{"compound": "K2TeO3", "space_group": "P-3", "system": "Ba on K's site, site 1a at 0 0 0", "method": "r2SCAN with HSE06 band edges", "remark": "further charges may be stable", "unpaired electrons (charge +1)": 0.00, "unpaired electrons (charge 0)": 1}
{"compound": "AgNb3O8", "space_group": "Ibam", "system": "Nb on Ag's site", "method": "r2SCAN with HSE06 band edges", "remark": "further charges may be stable", "unpaired electrons (charge +4)": 0.00, "unpaired electrons (charge +3)": 1}